{"compound": "Al2O3 (amorphous)", "system": "reaction Al-O + HCl → Al-Cl + H-O of one molecule with one Al-O bond, at one 1.79 Å bond picked as typical, with the attacked Al bonded to 4 O, and the leaving O to 3 Al at angles of 125° and 134° to the bond, before the molecule comes", "method": "r²SCAN+rVV10", "remark": "a learned potential made the glass", "Bader charge on the attacked Al atom [e]": 2.49, "Bader charge of the leaving oxygen [e]": -1.67}
{"compound": "Zr2Al2O7 (amorphous)", "system": "reaction Al-O + NH3 → Al-NH2 + H-O of one molecule with one Al-O bond, at one 1.96 Å bond picked as typical, with the attacked Al bonded to 5 O, and the leaving O to 1 Al and 2 Zr at angles of 102° and 139° to the bond, before the molecule comes", "method": "r²SCAN+rVV10", "remark": "a learned potential made the glass", "Bader charge on the attacked Al atom [e]": 2.51, "Bader charge of the leaving oxygen [e]": -1.38}
{"compound": "AlN (amorphous)", "system": "reaction Al-N + H2O → Al-OH + H-N of one molecule with one Al-N bond, at one 1.86 Å bond picked for a low product, with the attacked Al bonded to 4 N, and the leaving N to 4 Al at angles of 94°, 101° and 139° to the bond, before the molecule comes", "method": "r²SCAN+rVV10", "remark": "a learned potential made the glass", "Bader charge on the attacked Al atom [e]": 2.39, "Bader charge of the leaving nitrogen [e]": -2.36}
{"compound": "amorphous Al2SiO5", "system": "reaction Al-O + HF → Al-F + H-O of one molecule with one Al-O bond, at one 1.8 Å bond picked as typical, with the attacked Al bonded to 4 O, and the leaving O to 3 Al at angles of 123° and 127° to the bond, before the molecule comes", "method": "r²SCAN+rVV10", "remark": "a learned potential made the glass", "Bader charge on the attacked Al atom [e]": 2.50, "Bader charge of the leaving oxygen [e]": -1.66}
{"compound": "HfAl2O5 (amorphous)", "system": "reaction Al-O + H2O → Al-OH + H-O of one molecule with one Al-O bond, at one 1.71 Å bond picked for a low transition state, with the attacked Al bonded to 4 O, and the leaving O to 2 Al and 1 Hf at angles of 123° and 128° to the bond, at the transition state", "method": "r²SCAN+rVV10", "remark": "a learned potential made the glass; other bonds change too; the attacked bond doesn't fully break", "Bader charge on the attacked Al atom [e]": 2.49, "Bader charge of the leaving oxygen [e]": -1.53, "q_Bader(O of the molecule) [e]": -1.45, "transferred-H Bader charge [e]": 0.63}
{"compound": "Al3O3N (amorphous)", "system": "reaction Al-N + H2O → Al-OH + H-N of one molecule with one Al-N bond, at one 1.78 Å bond picked as typical, with the attacked Al bonded to 2 O and 2 N, and the leaving N to 4 Al at angles of 94°, 110° and 116° to the bond, with the molecule beside it, before it reacts", "method": "r²SCAN+rVV10", "remark": "a learned potential made the glass; other bonds change too", "Bader charge on the attacked Al atom [e]": 2.45, "Bader charge of the leaving nitrogen [e]": -2.38, "q_Bader(O of the molecule) [e]": -1.47, "transferred-H Bader charge [e]": 0.65}